DFT results

formula; space group; system; theory; remark; result
Cd6S5Se; Cm; -; Stillinger-Weber (force field); -; mean atomic volume 25.3 Å3/atom
TeAsCl; P6_3mc; 2D form, 2 layers; mBEEF; -; electron effective mass m* 0.23 m_0
Tl2SnF2Cl4; C2/m; -; r²SCANh; -; calculated VBM–CBM gap 3.98 eV
Ta2V2CN3; P3m1; neutral C interstitial (C_i), 32-atom cell, from the pure elements; DFT (PBEsol); -; defect formation energy 1.19 eV
Hf6RuIn2; P-62m; substitutional Ag on the In site (Ag_In), 1 in 6; DFT-LDA; -; density of states within about 0.4 eV of the Fermi energy 1.105 states/eV per atom
ZrPd7As2; I4/mmm; -; vdW-DF2; doubtful: it includes the strain energy of another functional's geometry; enthalpy of formation -0.32 eV/atom
TaNbO5(010) surface; P2_1/m; 5.7 Å film; DFT (PBEsol); -; VBM depth below vacuum 6.18 eV
La2Au6Al(11-20) surface; P-3m1; 6.3 Å film; r²SCAN+SOC; -; work function 4.26 eV
HgPtCl6; C2/m; 2D form, 3 layers; rVV10; -; cleaving energy 0.33 J/m2
In3Se(10-10) surface; R-3m; 3.4 Å film; DFT (PBEsol); doubtful; density of states within about 0.2 eV of the Fermi energy 0.240 states/eV per atom
SrBi2SnO6; R3; -; DD-RSH-CAM; -; "calculated largest energy gap near the Fermi level 4.646 eV; calculated occupied-unoccupied gap 4.646 eV"
AlB7N4P4; Cm; 2D form, 1 layer; r²SCAN+D4; doubtful: the k-mesh, or the interpolation on it, may be too coarse; work function 5.22 eV